First-principles data

Q: What does r²SCAN+rVV10 give for ZrAgKTe3 in P2_1/m, monoclinic?
A: The electrons per atom (filled shells, K 3p) is 6.0, the band centre from the valence band top (filled shells, K 3p) is -14.44 eV, the electrons per atom (filled shells, Ag 4d) is 9.9, the band centre from the valence band top (filled shells, Ag 4d) is -4.70 eV, the electrons per atom (filled shells, Zr 4d) is 2.8 and the band centre from the valence band top (filled shells, Zr 4d) is -2.83 eV.

Q: What does r2SCAN give for Sc3PTe in P2_1/m, monoclinic?
A: The electrons per atom (filled shells, Te 5p) is 4.6 and the band centre from the Fermi level (filled shells, Te 5p) is -4.39 eV.

Task: estimate the r²SCAN+rVV10 result for Pb2Li3Br7 in Cmc2_1, orthorhombic.
Answer: electrons per atom (filled shells, Pb 6s) 2.0, band centre from the valence band top (filled shells, Pb 6s) -6.37 eV, electrons per atom (filled shells, Pb 6p) 1.4, electrons per atom (filled shells, Br 4p) 5.5 and band centre from the valence band top (filled shells, Br 4p) -1.62 eV

Task: estimate the r2SCAN result for V12RhSi3 in Pmmm.
Answer: electrons per atom (filled shells, V 3d) 4.0, band centre from the Fermi level (filled shells, V 3d) -1.66 eV, electrons per atom (filled shells, Rh 4d) 8.2, band centre from the Fermi level (filled shells, Rh 4d) -3.85 eV, electrons per atom (filled shells, Si 3p) 3.2 and band centre from the Fermi level (filled shells, Si 3p) -3.66 eV

Q: What does r2SCAN give for Pd3Ti2 in C2/m, monoclinic?
A: The electrons per atom (filled shells, Ti 3d) is 2.8, the band centre from the Fermi level (filled shells, Ti 3d) is -2.06 eV, the electrons per atom (filled shells, Pd 4d) is 9.2 and the band centre from the Fermi level (filled shells, Pd 4d) is -3.66 eV.

Q: What does r²SCAN+rVV10 give for C12H8INO2 in Fdd2, orthorhombic?
A: The electrons per atom (filled shells, N 2p) is 1.9, the band centre from the valence band top (filled shells, N 2p) is -8.29 eV, the electrons per atom (filled shells, I 5p) is 4.9 and the band centre from the valence band top (filled shells, I 5p) is -1.49 eV.

Task: estimate the r2SCAN result for SnPd9Y2 in P4/mmm, tetragonal.
Answer: electrons per atom (filled shells, Y 4d) 2.0, band centre from the Fermi level (filled shells, Y 4d) -2.76 eV, electrons per atom (filled shells, Pd 4d) 9.4, band centre from the Fermi level (filled shells, Pd 4d) -2.64 eV, electrons per atom (filled shells, Sn 5s) 1.4 and band centre from the Fermi level (filled shells, Sn 5s) -7.56 eV

Q: What does r²SCAN+U give for MnPb5Sb2O11 in Cmcm, orthorhombic?
A: The electrons per atom (filled shells, Sb 5s) is 0.7, the band centre from the valence band top (filled shells, Sb 5s) is -8.58 eV, the electrons per atom (filled shells, Sb 5p) is 1.1, the band centre from the valence band top (filled shells, Sb 5p) is -5.12 eV, the electrons per atom (filled shells, O 2p) is 5.0 and the band centre from the valence band top (filled shells, O 2p) is -3.03 eV.

Q: What does r²SCAN+U give for Ag2MgCoF6 in P21/c?
A: The electrons per atom (filled shells, Ag 4d) is 10, the band centre from the valence band top (filled shells, Ag 4d) is -0.74 eV, the electrons per atom (filled shells, Co 3d) is 7.1, the band centre from the valence band top (filled shells, Co 3d) is -2.14 eV, the electrons per atom (filled shells, F 2p) is 5.8 and the band centre from the valence band top (filled shells, F 2p) is -4.00 eV.

Q: What does r²SCAN+rVV10 give for La2H2I3Cl in P3m1, trigonal?
A: The electrons per atom (filled shells, La 5d) is 1.9, the electrons per atom (filled shells, La 4f) is 0.2, the band centre from the valence band top (filled shells, La 4f) is -1.02 eV, the electrons per atom (filled shells, H 1s) is 1.2, the band centre from the valence band top (filled shells, H 1s) is -1.55 eV and the electrons per atom (filled shells, I 5p) is 5.2.

Q: What does r2SCAN give for ZnMgSi2O6 orthopyroxene?
A: The electrons per atom (filled shells, Zn 3d) is 9.9, the band centre from the valence band top (filled shells, Zn 3d) is -4.06 eV, the electrons per atom (filled shells, Si 3p) is 0.9, the band centre from the valence band top (filled shells, Si 3p) is -4.50 eV, the electrons per atom (filled shells, O 2p) is 5.3 and the band centre from the valence band top (filled shells, O 2p) is -2.73 eV.

Task: estimate the r²SCAN+rVV10 result for Y4Sb3S in Cmmm.
Answer: electrons per atom (filled shells, Y 4d) 2.0, band centre from the Fermi level (filled shells, Y 4d) -3.28 eV, electrons per atom (filled shells, Sb 5s) 1.5, band centre from the Fermi level (filled shells, Sb 5s) -9.74 eV, electrons per atom (filled shells, Sb 5p) 3.9 and band centre from the Fermi level (filled shells, Sb 5p) -2.85 eV

Q: What does r2SCAN give for Ta2NiGa3 in P63/mmc?
A: The electrons per atom (filled shells, Ta 5d) is 4.1, the band centre from the Fermi level (filled shells, Ta 5d) is -2.19 eV, the electrons per atom (filled shells, Ni 3d) is 8.8, the band centre from the Fermi level (filled shells, Ni 3d) is -2.19 eV, the electrons per atom (filled shells, Ga 4s) is 0.9 and the band centre from the Fermi level (filled shells, Ga 4s) is -7.95 eV.

Task: estimate the r2SCAN result for Ga3Ru2La in Cmcm, orthorhombic.
Answer: electrons per atom (filled shells, La 5d) 2.0, band centre from the Fermi level (filled shells, La 5d) -2.24 eV, electrons per atom (filled shells, La 4f) 0.2, band centre from the Fermi level (filled shells, La 4f) -1.54 eV, electrons per atom (filled shells, Ru 4d) 7.4 and band centre from the Fermi level (filled shells, Ru 4d) -2.05 eV

Q: What does r2SCAN give for La4In2O in I4/mmm?
A: The electrons per atom (filled shells, In 5p) is 2.4, the band centre from the Fermi level (filled shells, In 5p) is -1.06 eV, the electrons per atom (filled shells, O 2p) is 4.7 and the band centre from the Fermi level (filled shells, O 2p) is -5.17 eV.

Q: What does r²SCAN+rVV10 give for InRb5S4 in P2_1/m, monoclinic?
A: The electrons per atom (filled shells, Rb 4p) is 6.0, the band centre from the valence band top (filled shells, Rb 4p) is -10.44 eV, the electrons per atom (filled shells, In 5s) is 1.0, the band centre from the valence band top (filled shells, In 5s) is -5.12 eV, the electrons per atom (filled shells, In 5p) is 1.6 and the electrons per atom (filled shells, S 3p) is 5.2.